According to r²SCAN ΔSCF on r²SCAN+rVV10 geometries, an N atom (bonded to 2 C and Zr, and to Ru of the surface) of intact adsorbed ZrCp(NMe2)3 on Ru(0001)-(2×2) with 0.25 ML of O in hcp sites (coverage 0.99 per nm²) (remark: not checked against measurements) has a N 1s binding energy shift relative to N bonded to 2 C and Zr in gas-phase CpZr(NMe2)3, with the work function of the adsorbate-free surface added of 0.30 eV, an initial-state part of the N 1s shift (relative to N bonded to 2 C and Zr in gaseous ZrCp(NMe2)3, after adding the adsorbate-free surface's work function) of 2.59 eV and a final-state (screening) part of the N 1s shift (relative to N bonded to 2 C and Zr in gaseous ZrCp(NMe2)3, after adding the adsorbate-free surface's work function) of -2.29 eV.
According to DFT (PBEsol), an N vacancy in a stack of amorphous ZrO2 between TiN(001) electrodes with 5.2 more O per nm² (in the electrode's outer plane at interface 1, at a site bonded to 5 Ti, 8.6×10¹³ per cm²) (remark: one site in one model; the defect moves or rebonds away from this site; includes another atom's leaving its site; includes a wider rearrangement of the stack; only its sign was checked against measurements) has a ΔSBH for electrons (positive = increase in effective work function) of -0.18 eV.
At the RPBE//r²SCAN+rVV10 level, the reaction SiH3(nBu) → SiH2(nBu)* + H* (SiH3(nBu) = butylsilane) on bare Cu(111) slab (0.88 nm² cell) (remark: not checked against measurements) shows an annealed-surface reaction energy, separated reactants to adsorbed products of 0.28 eV.
At the B2GP-PLYP-D3(BJ)//ωB97X-D3(BJ) level, the gas-phase dissociative ionization e⁻ + Htriaz → CH3CHNNNHCH(CH3)2 + CH3⁺ + 2 e⁻ (parent molecule: 1,3-diisopropyltriazene) (remark: this method's mean absolute error is over its lab check's limit) shows a thermodynamic energy threshold E$_{thr}$ at 0 K of 12.74 eV.
According to CCSD(T)//ωB97X-D3(BJ), gaseous AlH(NH3) (name: amminehydridoaluminium) (remark: not checked against measurements) has a first vertical ionization energy of 6.90 eV and an adiabatic ionization potential of 6.59 eV.
At the r2SCAN meta-GGA level, N interstitial migration in TiAl$_3$ (I4/mmm, #139) (at the highest saddle for diffusion within the (001) plane, N next to 3 Al and 1 Ti) shows a Bader charge on N of -2.22 e and a N Bader volume of 14.0 Å3.
According to r²SCAN + dilute-defect thermodynamics, Al$_2$Ti (Cmmm, #65) (0.2 at.% excess Al, with the a axis shorter than b) (remark: this method missed its lab check on diffusion in compounds) has an effective diffusion activation energy along [100] at 300 °C, Al vacancy mechanism, sum of formation and migration energies of 3.30 eV and a Q$_{eff}$ (E$_f$ + E$_m$) for diffusion via Al interstitials, ∥ a, 300 °C of 3.52 eV.
According to r²SCAN+rVV10, Sb on In's site beside a vacancy of Se in free-standing monolayer InSe (remark: such values missed their lab check) has a (2+/+) level relative to the valence band maximum of 0.05 eV, a (2+/+) level's depth below the conduction band minimum of 2.03 eV, a charge-state transition energy E(+2/+1) on the absolute vacuum scale of -6.22 eV, a (+/0) level relative to the valence band maximum of 0.49 eV, a (+/0) level's depth below the conduction band minimum of 1.58 eV and a charge-state transition energy E(+1/0) on the absolute vacuum scale of -5.78 eV.
According to r2SCAN meta-GGA, an O atom (bonded to 2 Ga and 1 Zn; 3.31 Å from the defect) at interstitial H (charge -1; as H on metal; nearest metals In at 1.9 Å, In at 2.0 Å, Zn at 2.2 Å, Ga at 3.2 Å and Zn at 3.3 Å) in low-density non-crystalline InGaZnO$_4$ (mass density 5.53 g/cm³) (remark: such values missed their lab check; a learned potential made the glass; usually not the lowest form at this charge) has a nuclear quadrupole coupling constant C_Q of ¹⁷O of 4.95 MHz and an asymmetry η$_Q$ of the quadrupole coupling tensor of 0.22.
At the r²SCAN+rVV10 level, H2 adsorbed on β-Si3N4(0001) with 6.0 OH and 6.0 NH per nm², carrying the product of O-H* + MoOF4 → O-MoOF3* + HF (1.50 nm² cell) (remark: the precursor's own reaction is doubtful; the slab has a lower form) shows a minimum distance between hydrogen atoms of the molecule and surface hydrogen atoms of 2.08 Å and a Bader net charge of the adsorbate of 0.01 e.
At the r²SCAN-D4//ωB97X-D3(BJ) level, the gas-phase dissociation ZrCl3(NEtMe) → ZrCl3 + NEtMe (remark: not checked against measurements) shows a bond dissociation energy at 0 K of 3.70 eV.
According to ωB97M-V/SMD//B3LYP-D4, Ge–H bond oxidation in GeH(GeH$_3$)$_2$-H (Ge cluster model) by aqueous HO$_2$⁻ (no further explicit waters, etchant at 1 mol/L, one-step oxidation) (remark: this method missed its lab check; probably too high, as this functional overestimates saddles with a long O-O bond; with so few waters the separated reactants lie too high, so the etchant seems too reactive) has an electronic energy of the transition state relative to the separated reactants (Ge-O forms, H-O forms, Ge-H breaks and O-O breaks) of 90.3 kJ/mol.
According to LAK on r²SCAN geometries, a Zn atom (bonded to 4 O at 1.96 to 2.03 Å) in amorphous In-Ga-Zn-O (In:Ga:Zn = 1:3:2) (defect-free, quenched sample 4) (remark: such values missed their lab check; a learned potential made the glass) has a ⁶⁷Zn NMR quadrupolar coupling parameter C_Q of 18.2 MHz.
At the scalar-relativistic CCSD(T) level, the Na + Hg system (two neutral atoms in free space) (lowest electronic state found, classical scattering by the repulsive part of the potential, by centre-of-mass energy) (remark: not checked against measurements) shows a transport cross-section σ$_{tr}$ at E = 100 eV of 3.93 Å², a transport cross-section σ$_{tr}$ at E = 300 eV of 2.34 Å² and a transport cross-section σ$_{tr}$ at E = 1000 eV of 1.19 Å².
At the HSE06 hybrid DFT level, Y at the Be position in wurtzite BeO shows a nearest-neighbor Y-O distance (charge state -2) of 2.09 Å, an yttrium displacement from the lattice site in the -2 charge state of 0.43 Å, a nearest-neighbor Y-O distance (charge state -3) of 2.10 Å and an yttrium displacement from the lattice site in the -3 charge state of 0.42 Å.
According to HSE06 ΔSCF on r²SCAN+rVV10 geometries, a Hf atom (in C6H18HfN3; bonded to 3 N, and to 3 O of the surface) of the adsorbed product of the step O-H* + Hf(NMe2)4 → O-Hf(NMe2)3* + HNMe2 on hydroxylated hexagonal La$_2$O$_3$(0001) with a surface OH concentration of 10.0 × 10¹⁴ cm⁻² (coverage 0.83 per nm²) (remark: its lab check passed, but had no case like this; one of several forms of this termination; the surface is metastable, as it has a lower form; its calibration, in a metal, may not carry over; the product may have lower forms; a little less sure, as it converged slowly; less sure for a transition metal in a compound) has a Hf 4f7/2 BE (vs. E$_{vac}$ of the adsorbate-free surface, one-point calibration to experiment) of 18.68 eV.